Simulation summary

[HSE06+D3(BJ)] Mo2 Nb2 S7 Se1 (space group Pm), substitutional Sb on the S site (Sb_S) (site 2 of 7), substituted fraction x = 1/14 (remark: doubtful: this method may have relaxed the cell to another structure than the given one): N(E) within ~0.4 eV of EF = 0.242 states/eV per atom
[HSE06] Au6 Cu1 In1 Sn8 (space group P-3m1), substitutional Bi on the Sn site (Bi_Sn) (site 2 of 4), substituted fraction x = 1/24 (remark: doubtful): N(E) within ~0.4 eV of EF = 0.299 states/eV per atom
[r2SCAN] Ag2 Au3 Zn2 (space group C2/m): N(E) within ~0.4 eV of EF = 0.242 states/eV per atom
[r2SCAN] ZrRuPdGa (space group I-4m2), neutral Ru-on-Ga antisite, 32-atom cell: N(E) within ~0.4 eV of EF = 0.393 states/eV per atom
[HSEsol] MgYAu2 (space group P63/mmc), Cd substituting for Mg, 1 in 8: N(E) within ~0.4 eV of EF = 0.440 states/eV per atom
[HSE06] Cu3 Ga4 La1 (space group P4/mmm), neutral Cu-on-Ga antisite defect (Cu_Ga), supercell of 32 atoms: N(E) within ~0.4 eV of EF = 0.372 states/eV per atom
[HSE06] HfTiZn2 (space group Fm-3m), Au substituting for Zn, 1 in 16: N(E) within ~0.4 eV of EF = 0.435 states/eV per atom
[HSEsol] NbRh5Si (space group P4/mmm): N(E) within ~0.4 eV of EF = 0.501 states/eV per atom
[PBEsol] C14 Be2W, substitutional Cr on the W site (Cr_W), substituted fraction x = 1/12: N(E) within ~0.4 eV of EF = 0.258 states/eV per atom
[r2SCAN] LaFeAl11 (space group P-1), neutral La-on-Al antisite (next to 8 Al and 1 Fe), 26-atom cell: N(E) within ~0.4 eV of EF = 0.461 states/eV per atom
[MN15-L] Cu1 Pt14 Ta1 (space group P4/mmm): N(E) within ~0.4 eV of EF = 0.955 states/eV per atom
[r2SCAN] TiCoNiZn (space group I-4m2): N(E) within ~0.4 eV of EF = 0.568 states/eV per atom